Computed values

Task: estimate the DFT-PBE result for PtAuSn2 intermetallic [P-3m1, No. 164].
Answer: unit-cell parameter a 4.278 Å and c 5.610 Å

Q: What does DFT-PBEsol give for a (111) thin film of Rb2SbCl6 (ca. 12 Å thick, outermost rubidium exchanged for potassium)?
A: The electronic density of states near the Fermi level (within about 0.2 eV) is 0.373 states/eV per atom.

Task: estimate the DFT-PBE result for AlGa3As2PSb [Pm, No. 6].
Answer: heat of formation -0.31 eV/atom

Q: What does DFT-PBEsol give for Mo3TiCN [Imm2, No. 44]?
A: The V/N is 12.0 Å^3/atom.